formula	symmetry	method	formation energy [eV/atom]	experiment
1T-NbS2	No. 164	r2SCAN+D4	-1.2	NbS2 (phase not stated): formation enthalpy = -1.23 eV/atom (298.15 K)